Relaxed structures from a DFT study of Ni(iPr-dad) adsorbed on Ni/Si-terminated NiSi(010) (axes b < a < c)

They can include metastable forms and reference structures, such as a clean host or a free molecule. Learned potentials proposed many of the starting structures, and made any amorphous part.

A slab (C8H16N2Ni61Si60), relaxed in rev-vdW-DF2 with the first 48 atoms held:
147
Lattice="15.2252 0 0 -4.7476 11.3801 0 0 0 25" pbc="T T F"
Ni 6.304 1.151 6
Ni 13.917 1.151 6
Ni 0.941 2.584 6
Ni 8.554 2.584 6
Si 3.21 2.788 6
Si 10.822 2.788 6
Si -1.292 3.429 6
Si 6.32 3.429 6
Ni 2.184 4.944 6
Ni 9.797 4.944 6
Ni 4.434 6.378 6
Ni 12.046 6.378 6
Si -0.91 6.582 6
Si 6.702 6.582 6
Si 2.2 7.222 6
Si 9.813 7.222 6
Ni -1.936 8.738 6
Ni 5.677 8.738 6
Ni 0.314 10.171 6
Ni 7.926 10.171 6
Si 2.582 10.375 6
Si 10.195 10.375 6
Si -1.92 11.015 6
Si 5.693 11.015 6
Si 4.785 0.365 7.682
Si 12.397 0.365 7.682
Si 0.283 1.005 7.682
Si 7.895 1.005 7.682
Ni 2.552 1.209 7.682
Ni 10.164 1.209 7.682
Ni 4.801 2.643 7.682
Ni 12.414 2.643 7.682
Si 0.665 4.158 7.682
Si 8.277 4.158 7.682
Si 3.775 4.798 7.682
Si 11.388 4.798 7.682
Ni -1.569 5.003 7.682
Ni 6.044 5.003 7.682
Ni 0.681 6.436 7.682
Ni 8.294 6.436 7.682
Si 4.157 7.952 7.682
Si 11.77 7.952 7.682
Si -0.345 8.592 7.682
Si 7.268 8.592 7.682
Ni 1.924 8.796 7.682
Ni 9.537 8.796 7.682
Ni -3.439 10.229 7.682
Ni 4.174 10.229 7.682
Si 10.703 2.913 9.211
Si -1.179 3.336 9.226
Si -1.022 6.674 9.209
Si 2.33 7.09 9.198
Si 2.44 10.49 9.208
Si 5.811 10.905 9.207
Ni 13.97 1.074 9.396
Ni 6.204 1.196 9.408
Ni 0.986 2.515 9.372
Ni 8.455 2.639 9.365
Si 3.267 2.686 9.441
Si 6.227 3.475 9.44
Ni 2.248 4.833 9.371
Ni 9.714 5.002 9.397
Ni 4.499 6.29 9.39
Ni 11.958 6.424 9.389
Si 6.779 6.499 9.45
Ni 5.731 8.642 9.367
Ni -2.004 8.785 9.369
Ni 7.977 10.105 9.387
Ni 0.198 10.22 9.407
Si 10.247 10.313 9.42
Si -2.016 11.065 9.436
Si 9.742 7.286 9.454
Ni 10.165 1.211 10.639
Ni 0.681 6.425 10.639
Ni 1.938 8.761 10.626
Ni 4.152 10.237 10.634
Ni 12.39 2.683 10.673
Ni -1.55 4.994 10.712
Si 12.298 0.433 10.904
Si 7.938 0.939 10.914
Si 0.602 4.169 10.94
Si 4.081 7.983 10.919
Si -0.309 8.479 10.925
Si 11.43 4.762 10.956
Si 0.236 1.065 11.226
Ni 2.545 1.153 11.233
Si 8.345 4.137 11.196
Si 3.744 4.857 11.2
Si -3.222 7.966 11.167
Si 7.239 8.651 11.185
Ni 9.526 8.778 11.228
Ni -3.515 10.321 11.225
Si 4.738 0.274 11.26
Ni 4.722 2.61 11.279
Ni 6.053 4.931 11.262
Ni 8.244 6.452 11.299
Ni 13.565 1.385 12.528
Ni 8.846 2.267 12.546
Ni 5.339 9.011 12.524
Ni 0.602 9.787 12.53
Ni 6.482 0.847 12.563
Si 11.149 2.672 12.638
Si 2.839 3.049 12.64
Si 6.61 3.077 12.642
Ni 9.995 4.721 12.624
Ni 1.836 5.213 12.563
Ni 12.347 6.125 12.577
Ni 4.131 6.571 12.617
Si 1.998 7.561 12.62
Si 2.915 10.197 12.59
Ni 7.557 10.394 12.581
Si 5.432 11.372 12.623
Ni 0.626 2.757 12.658
Si -1.506 3.706 12.66
Si -0.472 6.205 12.666
Si 6.353 6.851 12.676
Si 10.103 6.966 12.711
Si 9.811 10.591 12.749
Ni -1.506 8.248 12.788
Si -1.741 10.518 12.863
Ni 11.358 8.791 13.162
N 10.423 10.144 14.446
N -1.801 11.231 14.478
H 0.273 11.153 14.517
H 8.889 8.744 14.632
C 1.815 0.318 15.12
H 4.295 2.148 15.061
C -4.211 11.253 15.113
H 7.928 11.04 15.189
C 9.409 9.432 15.322
C -0.533 11.353 15.254
H -0.161 0.467 15.71
H 1.978 1.189 15.764
C 4.457 1.37 15.824
H 10.841 7.905 15.909
H -0.565 9.27 15.868
C 8.351 10.35 15.939
H 5.502 1.441 16.16
H 7.528 9.728 16.32
C -0.467 10.266 16.325
C 10.143 8.614 16.379
H 3.818 1.588 16.694
H 8.738 10.938 16.783
H 0.494 10.313 16.86
H 9.422 8.046 16.986
H 10.715 9.274 17.05
H -1.279 10.395 17.057

A slab (C8H16N2Ni61Si60), relaxed in rev-vdW-DF2 with the first 48 atoms held:
147
Lattice="15.2252 0 0 -4.7476 11.3801 0 0 0 25" pbc="T T F"
Ni 6.304 1.151 6
Ni 13.917 1.151 6
Ni 0.941 2.584 6
Ni 8.554 2.584 6
Si 3.21 2.788 6
Si 10.822 2.788 6
Si -1.292 3.429 6
Si 6.32 3.429 6
Ni 2.184 4.944 6
Ni 9.797 4.944 6
Ni 4.434 6.378 6
Ni 12.046 6.378 6
Si -0.91 6.582 6
Si 6.702 6.582 6
Si 2.2 7.222 6
Si 9.813 7.222 6
Ni -1.936 8.738 6
Ni 5.677 8.738 6
Ni 0.314 10.171 6
Ni 7.926 10.171 6
Si 2.582 10.375 6
Si 10.195 10.375 6
Si -1.92 11.015 6
Si 5.693 11.015 6
Si 4.785 0.365 7.682
Si 12.397 0.365 7.682
Si 0.283 1.005 7.682
Si 7.895 1.005 7.682
Ni 2.552 1.209 7.682
Ni 10.164 1.209 7.682
Ni 4.801 2.643 7.682
Ni 12.414 2.643 7.682
Si 0.665 4.158 7.682
Si 8.277 4.158 7.682
Si 3.775 4.798 7.682
Si 11.388 4.798 7.682
Ni -1.569 5.003 7.682
Ni 6.044 5.003 7.682
Ni 0.681 6.436 7.682
Ni 8.294 6.436 7.682
Si 4.157 7.952 7.682
Si 11.77 7.952 7.682
Si -0.345 8.592 7.682
Si 7.268 8.592 7.682
Ni 1.924 8.796 7.682
Ni 9.537 8.796 7.682
Ni -3.439 10.229 7.682
Ni 4.174 10.229 7.682
Si 10.703 2.913 9.21
Si -1.179 3.336 9.226
Si -1.022 6.674 9.209
Si 2.33 7.09 9.199
Si 2.44 10.49 9.208
Si 5.811 10.905 9.207
Ni 13.97 1.075 9.396
Ni 6.204 1.195 9.408
Ni 0.987 2.515 9.373
Ni 8.455 2.639 9.365
Si 3.267 2.686 9.442
Si 6.227 3.475 9.44
Ni 2.248 4.833 9.371
Ni 9.714 5.002 9.397
Ni 4.499 6.29 9.39
Ni 11.959 6.424 9.389
Si 6.778 6.499 9.45
Ni 5.73 8.642 9.367
Ni -2.004 8.785 9.369
Ni 7.977 10.104 9.387
Ni 0.198 10.22 9.407
Si 10.247 10.313 9.42
Si -2.016 11.065 9.436
Si 9.742 7.285 9.454
Ni 10.165 1.211 10.638
Ni 0.681 6.425 10.64
Ni 1.938 8.761 10.626
Ni 4.152 10.237 10.634
Ni 12.39 2.683 10.673
Ni -1.55 4.993 10.713
Si 12.298 0.433 10.903
Si 7.939 0.939 10.913
Si 0.604 4.169 10.941
Si 4.081 7.982 10.919
Si -0.308 8.479 10.925
Si 11.43 4.762 10.956
Si 0.235 1.064 11.225
Ni 2.545 1.151 11.236
Si 8.345 4.138 11.195
Si 3.743 4.855 11.2
Si -3.224 7.965 11.167
Si 7.238 8.65 11.185
Ni 9.525 8.777 11.227
Ni -3.516 10.32 11.225
Si 4.74 0.274 11.261
Ni 4.723 2.61 11.279
Ni 6.052 4.931 11.261
Ni 8.243 6.452 11.299
Ni 13.565 1.385 12.527
Ni 8.847 2.267 12.545
Ni 5.339 9.011 12.524
Ni 0.604 9.787 12.531
Ni 6.484 0.848 12.563
Si 11.149 2.672 12.638
Si 2.842 3.047 12.644
Si 6.611 3.078 12.642
Ni 9.995 4.72 12.624
Ni 1.837 5.211 12.564
Ni 12.346 6.125 12.577
Ni 4.131 6.57 12.617
Si 1.998 7.56 12.62
Si 2.916 10.198 12.591
Ni 7.557 10.394 12.58
Si 5.432 11.372 12.623
Ni 0.629 2.755 12.658
Si -1.503 3.705 12.661
Si -0.472 6.203 12.667
Si 6.352 6.851 12.675
Si 10.101 6.965 12.712
Si 9.81 10.591 12.748
Ni -1.507 8.246 12.785
Si -1.741 10.517 12.858
Ni 11.355 8.788 13.162
N 10.423 10.148 14.445
N -1.801 11.201 14.484
H 8.886 8.751 14.636
H 0.264 11.016 14.557
H 4.404 2.052 15.039
C 1.82 0.311 15.119
C -4.21 11.259 15.109
H 7.931 11.05 15.191
C 9.409 9.439 15.325
C -0.541 11.271 15.277
H -0.159 0.483 15.695
H 1.993 1.184 15.758
C 4.509 1.286 15.823
H 10.839 7.911 15.911
H -0.692 9.205 15.927
C 8.354 10.36 15.941
H 5.548 1.312 16.183
H 7.53 9.741 16.326
C 10.143 8.622 16.381
C -0.548 10.203 16.368
H 3.861 1.557 16.671
H 8.745 10.95 16.783
H 0.406 10.208 16.917
H 9.423 8.057 16.991
H 10.718 9.282 17.05
H -1.362 10.386 17.087

A slab (C8H16N2Ni61Si60), relaxed in rev-vdW-DF2 with the first 48 atoms held:
147
Lattice="15.2252 0 0 -4.7476 11.3801 0 0 0 25" pbc="T T F"
Ni 6.304 1.151 6
Ni 13.917 1.151 6
Ni 0.941 2.584 6
Ni 8.554 2.584 6
Si 3.21 2.788 6
Si 10.822 2.788 6
Si -1.292 3.429 6
Si 6.32 3.429 6
Ni 2.184 4.944 6
Ni 9.797 4.944 6
Ni 4.434 6.378 6
Ni 12.046 6.378 6
Si -0.91 6.582 6
Si 6.702 6.582 6
Si 2.2 7.222 6
Si 9.813 7.222 6
Ni -1.936 8.738 6
Ni 5.677 8.738 6
Ni 0.314 10.171 6
Ni 7.926 10.171 6
Si 2.582 10.375 6
Si 10.195 10.375 6
Si -1.92 11.015 6
Si 5.693 11.015 6
Si 4.785 0.365 7.682
Si 12.397 0.365 7.682
Si 0.283 1.005 7.682
Si 7.895 1.005 7.682
Ni 2.552 1.209 7.682
Ni 10.164 1.209 7.682
Ni 4.801 2.643 7.682
Ni 12.414 2.643 7.682
Si 0.665 4.158 7.682
Si 8.277 4.158 7.682
Si 3.775 4.798 7.682
Si 11.388 4.798 7.682
Ni -1.569 5.003 7.682
Ni 6.044 5.003 7.682
Ni 0.681 6.436 7.682
Ni 8.294 6.436 7.682
Si 4.157 7.952 7.682
Si 11.77 7.952 7.682
Si -0.345 8.592 7.682
Si 7.268 8.592 7.682
Ni 1.924 8.796 7.682
Ni 9.537 8.796 7.682
Ni -3.439 10.229 7.682
Ni 4.174 10.229 7.682
Ni 6.311 1.125 9.35
Si 3.157 2.825 9.311
Si 6.352 3.407 9.323
Si 6.663 6.588 9.313
Si 9.859 7.161 9.29
Si 10.15 10.42 9.293
Si -1.871 10.981 9.303
Si 5.667 10.996 9.35
Ni 13.895 1.171 9.353
Ni 0.893 2.598 9.412
Ni 8.558 2.566 9.369
Si 10.832 2.784 9.364
Si -1.318 3.447 9.379
Ni 9.807 4.902 9.391
Ni 2.154 4.965 9.367
Ni 12.071 6.34 9.357
Ni 4.396 6.4 9.371
Si -0.89 6.548 9.395
Si 2.162 7.242 9.397
Ni -1.915 8.706 9.352
Ni 5.644 8.736 9.377
Ni 0.339 10.147 9.361
Ni 7.896 10.171 9.358
Si 2.619 10.352 9.41
Ni 2.544 1.19 10.921
Ni 4.781 2.658 10.908
Ni 8.302 6.422 10.939
Ni 9.561 8.76 10.862
Ni -3.446 10.228 10.868
Si 4.747 0.387 10.996
Ni 10.177 1.184 10.998
Si 8.245 4.179 11.029
Si 3.801 4.794 11.018
Ni 6.059 5.011 10.953
Si 11.739 7.952 10.985
Si 7.297 8.523 10.969
Si 12.482 0.374 11.053
Si 0.237 0.928 11.075
Si 7.884 1.019 11.069
Ni 12.386 2.628 11.071
Si 0.712 4.193 11.11
Si 11.409 4.84 11.089
Ni -1.548 4.97 11.121
Si 4.175 7.99 11.105
Si -0.359 8.64 11.092
Ni 1.932 8.785 11.125
Ni 0.635 6.465 11.158
Ni 4.156 10.292 11.201
Ni 1.041 2.463 12.535
Ni 8.05 10.007 12.467
Ni 6.187 1.209 12.56
Ni 8.416 2.618 12.562
Si -1.085 3.166 12.584
Ni 2.258 4.861 12.619
Ni 9.766 4.93 12.594
Ni 4.509 6.322 12.575
Ni 5.76 8.724 12.576
Ni -2.094 8.832 12.566
Ni 0.184 10.233 12.6
Si 10.318 10.277 12.645
Si 3.303 2.804 12.668
Si 6.273 3.491 12.677
Ni 11.888 6.482 12.658
Si 6.773 6.659 12.692
Si -1.11 6.765 12.657
Si 2.352 7.114 12.696
Si 9.738 7.273 12.661
Si 2.414 10.512 12.718
Si 5.992 11.009 12.651
Si -1.948 11.11 12.673
Ni 13.892 0.924 12.825
Si 10.669 2.574 12.791
Ni 12.234 4.098 13.243
N 11.045 1.081 13.982
C 12.464 1.038 14.43
H 9.043 0.926 14.519
H 12.665 0.087 14.939
H -0.477 5.367 14.884
N 12.73 3.435 14.989
C 9.998 0.952 15.088
C 12.928 2.157 15.219
H 5.451 10.149 15.202
H 12.283 6.168 15.26
H 9.899 3.103 15.488
H 0.092 3.909 15.733
C -0.572 4.783 15.815
C 5.392 11.027 15.865
C 9.937 2.148 16.033
H 13.536 1.89 16.099
C 13.205 4.364 16.053
C 12.264 5.557 16.178
H 11.227 5.234 16.347
H 4.51 10.898 16.51
H 6.284 11.037 16.509
H 9.02 2.066 16.636
H -0.218 5.416 16.643
H 10.794 2.165 16.721
H 13.161 3.797 17.002
H 12.577 6.195 17.018

A slab (C8H16N2Ni61Si60), relaxed in rev-vdW-DF2 with the first 48 atoms held:
147
Lattice="15.2252 0 0 -4.7476 11.3801 0 0 0 25" pbc="T T F"
Ni 6.304 1.151 6
Ni 13.917 1.151 6
Ni 0.941 2.584 6
Ni 8.554 2.584 6
Si 3.21 2.788 6
Si 10.822 2.788 6
Si -1.292 3.429 6
Si 6.32 3.429 6
Ni 2.184 4.944 6
Ni 9.797 4.944 6
Ni 4.434 6.378 6
Ni 12.046 6.378 6
Si -0.91 6.582 6
Si 6.702 6.582 6
Si 2.2 7.222 6
Si 9.813 7.222 6
Ni -1.936 8.738 6
Ni 5.677 8.738 6
Ni 0.314 10.171 6
Ni 7.926 10.171 6
Si 2.582 10.375 6
Si 10.195 10.375 6
Si -1.92 11.015 6
Si 5.693 11.015 6
Si 4.785 0.365 7.682
Si 12.397 0.365 7.682
Si 0.283 1.005 7.682
Si 7.895 1.005 7.682
Ni 2.552 1.209 7.682
Ni 10.164 1.209 7.682
Ni 4.801 2.643 7.682
Ni 12.414 2.643 7.682
Si 0.665 4.158 7.682
Si 8.277 4.158 7.682
Si 3.775 4.798 7.682
Si 11.388 4.798 7.682
Ni -1.569 5.003 7.682
Ni 6.044 5.003 7.682
Ni 0.681 6.436 7.682
Ni 8.294 6.436 7.682
Si 4.157 7.952 7.682
Si 11.77 7.952 7.682
Si -0.345 8.592 7.682
Si 7.268 8.592 7.682
Ni 1.924 8.796 7.682
Ni 9.537 8.796 7.682
Ni -3.439 10.229 7.682
Ni 4.174 10.229 7.682
Si 3.102 2.906 9.214
Si 6.441 3.337 9.23
Si 6.59 6.678 9.23
Si 9.917 7.105 9.204
Si 10.053 10.487 9.192
Si -1.783 10.882 9.199
Ni 6.359 1.074 9.366
Ni 13.836 1.202 9.379
Ni 8.614 2.516 9.396
Ni 0.854 2.632 9.393
Si -1.355 3.48 9.42
Ni 9.854 4.851 9.4
Ni 2.113 4.986 9.381
Ni 12.104 6.306 9.37
Ni 4.341 6.422 9.38
Si -0.849 6.484 9.434
Si 2.104 7.267 9.439
Ni -1.873 8.621 9.398
Ni 5.59 8.785 9.379
Ni 0.37 10.08 9.412
Ni 7.813 10.222 9.366
Si 2.634 10.298 9.435
Si 10.896 2.717 9.455
Si 5.601 11.082 9.451
Ni 2.574 1.187 10.62
Ni 9.531 8.782 10.627
Ni -3.463 10.229 10.599
Ni 4.793 2.666 10.68
Ni 6.059 4.989 10.712
Ni 8.279 6.451 10.71
Si 4.717 0.417 10.915
Si 0.336 0.908 10.905
Si 11.66 7.969 10.915
Si 7.287 8.531 10.921
Si 8.225 4.199 10.959
Si 3.807 4.731 10.956
Si 12.47 0.346 11.189
Si 7.872 1.078 11.192
Ni 12.414 2.634 11.229
Si 0.741 4.101 11.233
Ni -1.455 4.928 11.233
Si 11.406 5.016 11.179
Ni 0.625 6.419 11.229
Si 4.203 7.938 11.182
Si -0.434 8.543 11.25
Ni 4.099 10.239 11.248
Ni 10.189 1.172 11.296
Ni 1.894 8.718 11.271
Ni 1.244 2.211 12.529
Ni -2.355 9.008 12.524
Ni 8.225 9.848 12.528
Ni -0.001 10.326 12.549
Ni 14.178 0.795 12.623
Ni 5.978 1.403 12.553
Si 3.555 2.598 12.64
Ni 8.332 2.762 12.624
Si 6.196 3.726 12.643
Ni 9.538 5.215 12.561
Ni 4.679 6.108 12.553
Si 2.472 6.876 12.639
Ni 5.858 8.484 12.615
Si 10.579 10.124 12.61
Si 2.215 10.631 12.635
Si -2.121 11.345 12.591
Si 10.562 3.064 12.716
Ni 2.393 4.633 12.666
Si 6.981 6.436 12.651
Si 9.405 7.61 12.656
Si 5.978 10.708 12.66
Si -1.012 3.053 12.769
Si -1.412 6.739 12.842
Ni 11.537 6.752 12.776
Ni 12.304 4.429 13.184
H 13.426 0.84 14.535
H 11.806 1.622 14.509
N -1.405 3.684 14.475
N -0.707 6.774 14.459
H -1.164 8.792 14.576
C -0.274 4.4 14.99
C -0.007 5.723 15.018
H 1.317 8.504 15.032
C 12.711 1.469 15.117
C -0.797 8.014 15.276
H 0.468 3.755 15.476
C 13.34 2.769 15.579
H 0.906 5.994 15.564
C 0.55 8.484 15.823
H -2.817 7.567 15.94
H 12.432 0.867 15.996
H 11.468 3.799 15.951
H -0.982 2.499 16.159
H 0.442 9.507 16.212
C -1.844 7.841 16.375
C 12.399 3.557 16.488
H 0.91 7.854 16.65
H 12.867 4.498 16.811
H -1.965 8.777 16.941
H -1.541 7.049 17.079
H 12.146 2.967 17.382
